## HfTiGa2 (space group P4/mmm, tetragonal)
DFT-r2SCAN results
room-temperature resistivity: 16.5 μΩ cm

## Pb5Se4Te (space group C2/m, monoclinic)
DFT (LDA) results
bulk elastic modulus: 56 GPa

## Sc2PbHfO6 (space group R3, rhombohedral)
DFT-PBEsol results
average volume per atom: 12.8 Å3/atom

## LaHSe2 (space group P21/m)
DFT-r2SCAN results
D_calc: 4.900 g cm⁻³
average nearest-neighbour interatomic distance: 2.230 angstrom
lattice parameter a: 5.847 angstrom
b lattice parameter: 4.625 angstrom
c-axis length: 7.892 angstrom
cell angle beta (conventional cell): 108.9 degrees